Calculated properties

La2AlTe in P4/mmm; DFT (PBEsol); electronic DOS in a window of about ±0.2 eV centered on the Fermi energy: 0.801 states/eV per atom; mean magnitude of the group velocity on the Fermi surface: 3.099 10⁵ m/s; c<sub>11</sub>: 71.26 GPa; c<sub>12</sub>: 76.11 GPa; c<sub>13</sub>: 11.46 GPa; c<sub>33</sub>: 139.7 GPa